{"compound": "MgYCu2", "space_group": "Fm-3m", "method": "PET-OMAD-S (machine-learned potential)", "Voigt–Reuss–Hill shear modulus [GPa]": 25.12, "modulus of elasticity (Hill average) [GPa]": 67.63, "elastic stiffness c11 [GPa]": 102.0, "elastic stiffness c12 [GPa]": 58.86, "elastic stiffness c44 [GPa]": 27.83, "Poisson's ratio (Voigt–Reuss–Hill average)": 0.346}
{"compound": "Pb2CdSn2S5", "space_group": "R-3m", "system": "+0.75% biaxial strain in the (0001) plane", "method": "DFT-r2SCAN", "lattice strain perpendicular to the (0001) planes [%]": -0.792}
{"compound": "RuPtO4", "space_group": "Cmmm", "system": "+2.4% biaxial strain in the (001) plane, other dimensions held", "method": "DFT-PBEsol", "remark": "without LO-TO splitting", "highest-frequency Γ mode without LO–TO splitting [cm^-1]": 655}
{"compound": "Ca2SnSb2", "space_group": "Immm", "method": "DFT-r2SCAN", "V/N [A^3/atom]": 29.5}
{"compound": "ordered Cd0.5Hg0.5S0.25Se0.75", "space_group": "P3m1", "method": "DFT-HSE06", "V/N [A^3/atom]": 28.4}
{"compound": "NaAuHPS4", "space_group": "P1", "method": "optPBE-vdW", "E_form [eV/atom]": -0.47}
{"compound": "TiSe", "space_group": "Pnma", "method": "HSE12", "density of states within about 0.4 eV of the Fermi energy [states/eV per atom]": 0.328}
{"compound": "IrPtGe4", "space_group": "P4/mmm", "method": "DFT-HSE06", "E_form [eV/atom]": -0.37}